Computed values

With LDA, we obtain for tetragonal (P42/nmc) HfO2 with La on 9.38% of the cation sites and V on 9.38% of the cation sites (stress-free, one quasi-random Hf26La3V3O64 cell) (remark: the same calculation in r2SCAN+rVV10 missed its lab check; the tetragonal cell is distorted, and is tetragonal only on average) a mean strain-clamped static permittivity, electronic plus ionic of 32.7, an ε_min^S (static, smallest principal value) of 24.2, an intermediate principal static κ at fixed strain of 34.5 and a largest principal static relative permittivity ε^S of 39.3.

With r²SCAN, we obtain for tetragonal (P42/nmc) ZrO2 with Sn on 6.25% of the cation sites (clamped to the polar phase's (001) plane at 0% biaxial strain, in its own lowest orientation, one quasi-random Zr30Sn2O64 cell) (remark: the same calculation in r2SCAN+rVV10 missed its lab check) a mean strain-clamped static permittivity, electronic plus ionic of 66.0, a clamped static out-of-plane κ for a fourfold axis lying in the film plane of 99.2, an ε_min^S (static, smallest principal value) of 17.7, an intermediate principal static κ at fixed strain of 72.5 and a largest principal static relative permittivity ε^S of 107.8.

Calculations on Ba/W co-substituted HfO2 (monoclinic, P21/c) with cation fractions of 3.12% and 3.12%, respectively (stress-free, one quasi-random Hf30BaWO64 cell) with r2SCAN+rVV10 yield a mean strain-clamped static permittivity, electronic plus ionic of 18.7, an ε_min^S (static, smallest principal value) of 15.2, an intermediate principal static κ at fixed strain of 19.6 and a largest principal static relative permittivity ε^S of 21.2.

With LDA, we obtain for TiO2:Zn,H (rutile, 1 Zn_Ti + 2 H_i in 16 f.u.) (lowest arrangement found, stress-free, space group P-1, the ideal rutile cell's axes a ≤ b, single domain at 0 K and fixed strain) (remark: the same calculation in r2SCAN+rVV10 missed its lab check; the rutile cell can't hold a distortion that may lower it; functionals disagree over twofold along one direction; functionals disagree on whether it's polar; undoped rutile TiO2 comes out much too soft) an isotropic average of the static dielectric tensor of 138, a static dielectric constant along a of 87.6, a static dielectric constant along b of 113 and a static dielectric constant along c of 212.

Calculations on polar orthorhombic (Pca21) ZrO2 with Ca on 6.25% of the cation sites and Ta on 12.5% of the cation sites (stress-free, one quasi-random Zr26Ta4Ca2O64 cell) with LDA yield a mean strain-clamped static permittivity, electronic plus ionic of 25.9, a static dielectric tensor component ε11 at fixed strain, with 1 along the long axis a of 22.0, a constant-strain static dielectric constant, b-axis component of 29.4 and an ε33^S (static, polar axis c) of 26.3.

With HSE06, we obtain for monoclinic (P21/c) HfO2 with Y on 6.25% of the cation sites, Ce on 3.12% of the cation sites and compensating vacancies on 1.56% of the O sites (stress-free, one quasi-random Hf29Y2CeO63 cell) a mean strain-clamped static permittivity, electronic plus ionic of 17.6, an ε_min^S (static, smallest principal value) of 15.2, an intermediate principal static κ at fixed strain of 18.1 and a largest principal static relative permittivity ε^S of 19.4.

Calculations on a (111) superlattice of perovskite BaTiO3 and BaSnO3 (1 and 1 cation planes in turn, stress-free, space group Fm-3m, pseudocubic axes a ≤ b ≤ c, single domain at 0 K and fixed strain) with LDA (remark: the same calculation in r2SCAN+rVV10 missed its lab check) yield an isotropic average of the static dielectric tensor of 29.0, an out-of-plane static relative permittivity of 29.0, a static dielectric constant along a of 29.0, a static dielectric constant along b of 29.0 and a static dielectric constant along c of 29.0.

Calculations on perovskite SrZrO3 with 2 Y for Sr and 1 Sr vacancy in 8 formula units (lowest arrangement found, stress-free, space group Pm, pseudocubic axes a ≤ b ≤ c, single domain at 0 K and fixed strain) with PBEsol (remark: the same calculation in r2SCAN+rVV10 missed its lab check; the cell is polar, so this may be a frozen ferroelectric's response) yield an isotropic average of the static dielectric tensor of 30.3, a static dielectric constant along a of 33.9, a static dielectric constant along b of 29.6 and a static dielectric constant along c of 27.5.

Calculations on tetragonal (P42/nmc) ZrO2 co-doped with Y on 12.5% and Si on 6.25% of the cation sites, with compensating vacancies on 3.12% of the O sites (stress-free, one quasi-random Zr26Y4Si2O62 cell) with PBEsol (remark: the same calculation in r2SCAN+rVV10 missed its lab check; the tetragonal cell is distorted, and is tetragonal only on average) yield a mean strain-clamped static permittivity, electronic plus ionic of 33.1, an ε_min^S (static, smallest principal value) of 28.4, an intermediate principal static κ at fixed strain of 30.9 and a largest principal static relative permittivity ε^S of 39.8.

Calculations on tetragonal (P42/nmc) HfO2:Sc with Sc at a cation-site fraction of 12.5% and compensating V_O at an O-site fraction of 3.12% (clamped to the polar phase's (001) plane at 0% biaxial strain, in its own lowest orientation, one quasi-random Hf28Sc4O62 cell) with LDA (remark: the same calculation in r2SCAN+rVV10 missed its lab check; the tetragonal cell is distorted, and is tetragonal only on average) yield a mean strain-clamped static permittivity, electronic plus ionic of 29.8, a clamped static out-of-plane κ for a fourfold axis lying in the film plane of 32.8, an ε_min^S (static, smallest principal value) of 20.0, an intermediate principal static κ at fixed strain of 32.7 and a largest principal static relative permittivity ε^S of 36.8.

With r2SCAN+rVV10, we obtain for polar orthorhombic (Pca21) HfO2 with N on 1.56% of the anion sites and H on 1.56% of the anion sites (stress-free, Hf32O62NH cell) a mean strain-clamped static permittivity, electronic plus ionic of 20.9, a static dielectric tensor component ε11 at fixed strain, with 1 along the long axis a of 18.9, a constant-strain static dielectric constant, b-axis component of 22.2 and an ε33^S (static, polar axis c) of 21.7.

Calculations on Mg-substituted polar orthorhombic HfO2 with Mg on 6.25% of cation sites and 3.12% of the O sites vacant to compensate it ((111) film at -2% biaxial strain, one quasi-random Hf30Mg2O62 cell) with r2SCAN+rVV10 (remark: not checked against measurements) yield a mean strain-clamped static permittivity, electronic plus ionic of 20.1, a low-frequency dielectric constant along the growth direction at constant strain of 21.9, an average ion-clamped dielectric constant ε∞ of 4.60, a static dielectric tensor component ε11 at fixed strain, with 1 along the long axis a of 17.5, a constant-strain static dielectric constant, b-axis component of 20.3 and an ε33^S (static, polar axis c) of 22.5.